| crystal | space group | functional | remark | formation energy [eV per atom] | measured |
|---|---|---|---|---|---|
| SrHgPCl | Pmm2 | PW91 | - | -1.1 | - |
| HfMoCN | P3m1 | rSCAN | doubtful: it includes the strain energy of another functional's geometry | -0.8 | - |
| Mg3HgSe4 | Pm | GGA-PBE | doubtful: it includes the strain energy of another functional's geometry | -1.0 | - |
| Hf₂TiVO₈ | P2/m | WC | doubtful: it includes the strain energy of another functional's geometry | -3.1 | - |
| Zn₃HgSTe₃ | P3m1 | GGA-PBEsol | - | -0.4 | - |
| GeSiCSn | Cm | GGA-PBE | doubtful: it includes the strain energy of another functional's geometry | 0.4 | - |
| HfO2 | P42/nmc | r²SCAN | doubtful: it includes the strain energy of another functional's geometry | -3.9 | HfO2 (monoclinic, P21/c): formation enthalpy -1144.7 kJ/mol, or -3.9547 eV/atom (298 K) |
| BaAgTeF | P4/nmm | GGA-PBEsol | - | -2.0 | - |